First-principles data

Q: What does r2SCAN on HSE06 geometries give for a W atom occupying a Hf lattice site paired with a La atom occupying a Hf lattice site in monoclinic HfO₂ [P2₁/c, monoclinic] (charge -1, spin 1, about C1 symmetry, nucleus: Hf with 7 O at 2.05 to 2.26 Å, 3.4 Å from the atom with the most spin)?
A: The ∫(ρ↑ − ρ↓) dV over the atom's Voronoi cell is 0.006 electrons.

Q: What does DD-PBE0 on HSE06 geometries give for a Cl atom occupying a C lattice site paired with a B atom occupying a C lattice site in 4H-SiC (4H polytype, charge -1, spin 1/2, on the hexagonal site of C and the quasi-cubic site of C, about C1 symmetry, nucleus: Si with 3 C at 1.83 to 1.84 Å, 1 Cl at 2.45 Å and 3 Si at 2.64 to 2.65 Å, with the most spin)?
A: The ∫(ρ↑ − ρ↓) dV over the atom's Voronoi cell is 0.311 electrons.